Simulation summary

Sc2In3Ga3N8 (P3m1), neutral In vacancy (site 1 of 3), 48-atom cell, from the pure elements by DFT-HSE06 -> defect formation energy 6.50 eV
Pd2GeO6, neutral missing O atom (VO) (next to 3 Pd) in a sheet, 27-atom cell, μi = μi(pure element) by DFT-PBEsol -> defect formation energy 1.79 eV
monoclinic Mg2MnSe3 (Cm), neutral missing Mn atom (VMn), 30-atom cell, μi = μi(pure element) by DFT-PBEsol (remark: not the ground state; doubtful: it relaxed to a cell whose proportions differ from the given one's by over 8%) -> defect formation energy 1.95 eV
monoclinic Zn7S5Te2 (Cm), neutral Zn on the Te site (ZnTe) (site 1 of 2), 28-atom cell, μi = μi(pure element) by PET-OMat-S (machine-learned potential) -> defect formation energy 3.06 eV